DFT results

formula & symmetry & case & method & remark & result \\
\hline
Ge at the coincidence interface of Mo(110) with Ti-terminated TiN(111) & - & one solute atom per 0.98 nm², matched at 14:13 surface cells, rotated by 0.8°, TiN strained by 0.2% and -2.7% & r²SCAN & not checked against measurements; an idealized interface, with no sites tried inside the TiN & E_seg at the most favorable segregation site, relative to a substitutional site in bulk Mo (negative if bound) -0.63 eV \\
IrAl & Pm-3m & randomly placed W atoms on Ir sites, 6.1 per 100 lattice sites, or 12% of the Ir sites & GGA-PBEsol & - & typical nearest-neighbour W–W separation 3.16 Å; typical distance d(W–Ir) to the closest Ir atom 3.01 Å; typical distance d(W–Al) to the closest Al atom 2.59 Å; typical nearest-neighbour Ir–Ir separation 2.97 Å; typical distance d(Ir–Al) to the closest Al atom 2.57 Å; typical nearest-neighbour Al–Al separation 2.97 Å \\
adsorbed Au2 cluster on an α-cristobalite SiO2(101) slab with areal densities of 2.4 nm⁻² for OSi(CH3)3 and 2.4 nm⁻² for OH & - & minimum-energy configuration found, non-reacted with the surface & GGA-PBEsol & the same calculation in r2SCAN+rVV10 missed its lab check; may include a change of the surface itself; an atom lies within the surface & energy released per atom when isolated adatoms aggregate into the cluster (positive if exothermic) 1.64 eV; ΔE for detaching one adatom to infinite separation on the surface 3.28 eV; excess energy per atom relative to the bulk metal 1.67 eV; binding energy per atom relative to free atoms (positive = bound) 2.06 eV \\
HfZrO4 & Pc & Y on Zr's site next to interstitial H, net spin 0 μB at charge 0 and 1 μB at charge -1 & r²SCAN & one charge is never the lowest (negative U); one charge would lose its carrier to a band; such energies were too low in their lab check & vertical excitation energy from the defect level to the CBM, initial charge state -1 1.06 eV \\
clean Ir(111) & - & ordered monolayer of the carboxylic acid C11H5F17O2 (R-COOH → RCOO* + ½ H2, R = 1H,1H,2H,2H-perfluorodecyl), packing density 2.24 molecules/nm², 1 per supercell & rev-vdW-DF2 & this kind of calculation missed its lab check; such tilts were far too large & tail tilt angle θ from the surface normal 58 degrees \\
beta-Ga2O3 & No. 12 & complex formed by magnesium replacing gallium and iron replacing gallium, charge 0, spin 2, on the Ga site with 6 O at a mean 2.00 Å and the Ga site with 6 O at a mean 2.00 Å, about C1 symmetry, nucleus: Mg with 6 O at 1.99 to 2.16 Å, part of the defect, 3.05 Å from the atom with the most spin & PBEsol on HSE06 geometries & - & ²⁵Mg quadrupolar coupling constant CQ 6.96 MHz; Voronoi atomic spin population ρ 0.006 electrons \\
otherwise clean Si(001)-(2×1) surface whose top layer is Ge & - & reaction SbH* → Sb* + H* (decomposition of an adsorbed fragment; the group's H moves to a surface Ge atom that is two bonds from its site) bridging the two atoms of one dimer (Ge and Ge), 2.36 nm² supercell & r2SCAN+rVV10 & - & saddle-point distance R(H···Ge) of the bond formed in the reaction 1.64 Å; saddle-point distance R(Sb···H) of the bond broken in the reaction 2.53 Å; lower bound on the imaginary frequency of the transition state 434 cm⁻¹ \\
the reaction Ni(dmap)2* → Ni(CH3N(CH3)CH2C(CH3)O)(dmap)* + H* on Al/Ni-terminated NiAl(110) precovered with 1.2 dmap per nm² & - & 1.64 nm² cell, dmap: 1-dimethylamino-2-propoxide & harmonic transition-state theory on optB88-vdW//rev-vdW-DF2 & the same calculation in rev-vdW-DF2 missed its lab check on clean surfaces' barriers; the layer has a lower arrangement that the search missed; the search may have missed a lower arrangement of the layer; may be too fast, as any rise to the separated fragments isn't counted & log10 k_fwd (s⁻¹) at 200 °C 0.1; log10 k_fwd (s⁻¹) at 300 °C 2.5; log10 k_fwd (s⁻¹) at 400 °C 4.2 \\
freestanding (011)-oriented HfO2 thin film 8 cation layers thick, cut from the ferroelectric orthorhombic Pca2_1 phase & - & polar axis along c, 1×2 cell, OH⁻ added to the positive face and H⁺ to the negative face, 1 of each per 74 Å² cell & r2SCAN+rVV10 & not checked against measurements & mean metal–OH distance for OH bonded to 1 metal atom at the negative polar face 1.94 Å; average Bader charge of OH coordinated to 1 cation on the negatively polarized surface -0.64 e \\
MoN & Pnma & interstitial F, most stable site, F next to 3 Mo and 4 N, host N displaced off the lattice sites, F taken from F2 gas & PBEsol on rescaled r2SCAN geometries & not checked against measurements; the defect's cell may have distorted, which slightly raises its energy & E_sol (no ZPE) 2.30 eV; heat of solution with the ZPE correction calculated in r2SCAN 2.36 eV \\
the reaction Hf(CH3O)(MeCp)2(NH3)* → Hf(CH3O)(MeCp)2* + NH3* on Hf/N-terminated HfN(100) & - & - & RPBE//rev-vdW-DF2 & - & barrier height from the adsorbed reactant to the transition state 0.60 eV \\
wurtzite ZnO & - & complex formed by a zinc vacancy defect and silver replacing zinc, charge 0, spin 1/2, about Cs symmetry, nucleus: Zn with 4 O at 1.96 to 1.98 Å, 4.39 Å from the atom with the most spin, mean of 2 alike & DD-PBE0 on HSE06 geometries & the isotropic part lacks core polarization & a_iso(⁶⁷Zn) -1.51 MHz; Zn-67 anisotropic HFCC A_dip (A∥ = A_iso + 2A_dip) 0.19 MHz \\
antiparallel bilayer of CdI2-type ZnBr2 on SnSe2 midway between AbC AcB and AbC BaC stacking & - & site order bottom to top, uppercase = anion, coherently strained layers & optB86b-vdW & not checked against measurements & potential step ΔV (upper minus lower vacuum) 101.5 mV \\
the reaction TiCpCl3* → Ti(cyclo[CCHCHCHCH])Cl3* + H* on Si-terminated C54-TiSi2(111) precovered with 3.3 (Cp) per nm² & - & 1.82 nm² cell & rev-vdW-DF2 & a lower path may have been missed & stretched C-H bond length in the TS geometry (bond breaking) 1.31 Å; imaginary frequency of the transition state (magnitude, rigid slab) 301 cm⁻¹; transition-state net Bader charge of the adsorbate -1.10 e; zero-point energy correction to the forward activation energy -0.19 eV \\
the reactant complex of the gas-phase insertion SiH3N(CH3)2 + SiHCl → CH3N(CH3)SiH2SiH2Cl & - & singlet & PBE0-D3(BJ)//ωB97X-D3(BJ) & not checked against measurements & relative enthalpy ΔH at 298 K (isolated reactants taken as zero) -115.8 kJ mol⁻¹ \\
intermediate of the gas-phase reaction Ru(C2H5)Cp(CO)2 + SiH3OH → Ru(OSiH3)Cp(CO)2 + C2H6 & - & singlet, in which the incoming O or N is bound to a CO's carbon; second reactant: a molecular model of a lone silanol, in its smallest model; surface modeled: silica & PBE0-D3(BJ)//ωB97X-D3(BJ) & not checked against measurements & relative enthalpy ΔH at 298 K (isolated reactants taken as zero) 54.0 kJ mol⁻¹ \\